First-principles data

GGA-PBEsol predicts that Y$_2$CdSe$_4$ in P3m1 (at 1.5 GPa) (remark: without LO-TO splitting) has a top zone-centre optical mode of 323 cm-1.

revPBE gives HfTa$_2$ in Fd-3m (remark: without LO-TO splitting) a top zone-centre optical mode of 222 cm-1.

GGA-PBE predicts that Hg$_2$SeS in P-4m2 (remark: without LO-TO splitting) has a top zone-centre optical mode of 210 cm-1.

PET-OMAD-S (machine-learned potential) predicts that an isolated sheet of FeSe (-1% equibiaxial in-plane strain) (remark: without LO-TO splitting) has a top zone-centre optical mode of 351 cm-1.